[r2SCAN+U] iron titanium oxide (Fe13Ti7O30) (P1): formation energy from the elements = -2.30 eV atom⁻¹
[DFT (r2SCAN)] NbRh2Al3 intermetallic (P4/mmm): formation energy from the elements = -0.89 eV atom⁻¹
[r2SCAN+rVV10] C (R-3m): formation energy from the elements = 0.01 eV atom⁻¹; vs measured: C (diamond, Fd-3m): formation enthalpy = 1.9 kJ/mol (from graphite)
[DFT (r2SCAN)] Ta3Ru (Immm): formation energy from the elements = -0.28 eV atom⁻¹
[r2SCAN+rVV10] C16H11MnMoO9S2 (P-1): formation energy from the elements = -0.42 eV atom⁻¹
[DFT (r2SCAN)] AuSb2As (R-3m): formation energy from the elements = 0.02 eV atom⁻¹
[DFT (r2SCAN)] vanadium nickel germanide (V6NiGe) (Pm-3): formation energy from the elements = -0.24 eV atom⁻¹
[DFT (r2SCAN)] UFe6Ga6 intermetallic (Immm): formation energy from the elements = -0.20 eV atom⁻¹
[r2SCAN+rVV10] strontium scandium selenide (SrSc2Se4) (Cmcm): formation energy from the elements = -2.09 eV atom⁻¹
[r2SCAN+U] Ca3Mn2CmO8 (P4mm): formation energy from the elements = -2.87 eV atom⁻¹
[DFT (r2SCAN)] Sr2Rh2Ga intermetallic (C2/c): formation energy from the elements = -0.53 eV atom⁻¹
[r2SCAN+rVV10] AuBi2 intermetallic (Pa-3): formation energy from the elements = 0.00 eV atom⁻¹
[DFT (r2SCAN)] lanthanum silver silicide (La2AgSi3) (Imm2): formation energy from the elements = -0.72 eV atom⁻¹
[DFT (r2SCAN)] ThFe2Al10 intermetallic (Cmcm): formation energy from the elements = -0.29 eV atom⁻¹
[DFT (r2SCAN)] Co2Ir intermetallic (P6/mmm): formation energy from the elements = 0.04 eV atom⁻¹
[DFT (r2SCAN)] Ag2V3PoS6 (P-62m): formation energy from the elements = -0.83 eV atom⁻¹